Task: estimate the PBEsol result for CaSc2NbO6 (space group R32).
Answer: E<sub>f</sub> -2.98 eV/atom

Task: estimate the PBEsol result for Co2 Fe1 Ni3 (space group No. 12).
Answer: E<sub>f</sub> -0.02 eV/atom

Q: What does PBE+D3(BJ) give for Hf1 Pt1 Se4 (space group No. 10)?
A: The E<sub>f</sub> is -0.76 eV/atom.

Q: What does MACE-MPA-0 (machine-learned potential) give for I1 P1 W1 (space group No. 187) (remark: doubtful: it includes the strain energy of another functional's geometry)?
A: The E<sub>f</sub> is 0.29 eV/atom.

Q: What does r2SCAN+rVV10 give for Mo1 S2 Se2 Sn1 (space group No. 160) (remark: doubtful: it includes the strain energy of another functional's geometry)?
A: The E<sub>f</sub> is -0.43 eV/atom.

Q: What does PET-OMAD-S (machine-learned potential) give for Al10 Mo1 W1 (space group No. 149)?
A: The E<sub>f</sub> is -0.19 eV/atom.

Q: What does r2SCAN give for PbFCl-type BaFCl?
A: The E<sub>f</sub> is -3.64 eV/atom.

Task: estimate the PBEsol result for Si1 Ti1 Y1 (space group No. 129).
Answer: E<sub>f</sub> -0.71 eV/atom

Task: estimate the PBE result for Ni1 Pt1 Si1 (space group No. 216).
Answer: E<sub>f</sub> -0.57 eV/atom

Q: What does PBE give for Ag3 Ge2 Zn3 (space group No. 25)?
A: The E<sub>f</sub> is 0.10 eV/atom.

Task: estimate the SevenNet-0 (machine-learned potential) result for MnNbSe4 (space group P-6m2) (remark: doubtful: it includes the strain energy of another functional's geometry).
Answer: E<sub>f</sub> -0.57 eV/atom

Task: estimate the MACE-MPA-0 (machine-learned potential) result for Sr3Ti2SnO9 (space group P4/mmm).
Answer: E<sub>f</sub> -2.97 eV/atom

Task: estimate the r2SCAN result for Pb4 Se5 Sn1 (space group No. 139) (remark: doubtful: it includes the strain energy of another functional's geometry).
Answer: E<sub>f</sub> -0.64 eV/atom

Q: What does PBEsol give for O9 Pb3 Ti2 Zr1 (space group No. 6)?
A: The E<sub>f</sub> is -2.46 eV/atom.

Task: estimate the SevenNet-l3i5 (machine-learned potential) result for In2PSb (space group R3m).
Answer: E<sub>f</sub> -0.13 eV/atom

Q: What does optB88-vdW give for MnAs (space group P63/mmc) (started as wurtzite) (remark: not the ground state)?
A: The E<sub>f</sub> is 0.06 eV/atom.
Experiment gives MnAs (P63/mmc) a formation enthalpy of -57.7 kJ/mol (NiAs type, 298 K).